amorphous oxide of Ga and Zn in the atomic ratio 1:1, Ga atom (bonded to 5 O; to 4 O without the defect; 2.39 Å from the defect) at an O vacancy (charge +2; the missing O was bonded to 1 Ga and 2 Zn; nearest metals Zn at 1.9 Å, Ga at 2.4 Å, Zn at 2.4 Å, Ga at 2.7 Å and Zn at 2.8 Å) / DFT-r2SCAN (remark: such values missed their lab check; a learned potential made the glass) / ⁷¹Ga C_Q -24.0 MHz / electric field gradient asymmetry parameter 0.50
a-Ga2O3, Ga atom (bonded to 5 O; 3.19 Å from the defect) at an O vacancy holding one H (charge +1; as H on metal; the missing O was bonded to 3 Ga; nearest metals Ga at 1.9 Å, Ga at 2.1 Å, Ga at 2.1 Å, Ga at 3.0 Å and Ga at 3.2 Å) / HSE06 on r2SCAN geometries (remark: such values missed their lab check; a learned potential made the glass) / ⁷¹Ga C_Q 17.5 MHz